TASK predicts that N_O + H near the interface of amorphous SiO2 on amorphous InGaZnO4 (3.0 Å into the amorphous InGaZnO4 from interface 1) (remark: one site in one model; the passivant doesn't stay bonded at the defect; includes a wider rearrangement of the stack; an unsure charge correction; the same calculation in HSE06 missed its lab check) has a transition level above valence band of amorphous InGaZnO4 (+6/0) of 1.32 eV.
HISS gives interstitial N near the interface of amorphous Al2O3 on amorphous InGaZnO4 (1.1 Å into the amorphous InGaZnO4 from interface 1, bonded to 1 Ga + 2 O at charge +3, bonded to 1 Al + 1 Ga + 1 O + 1 Zn at charge -1) (remark: one site in one model; a metastable level in HSE06; the glass itself may hold the carrier; not converged with the cell's size; the same calculation in HSE06 missed its lab check) a transition level above valence band of amorphous InGaZnO4 (+3/+2) of 3.08 eV.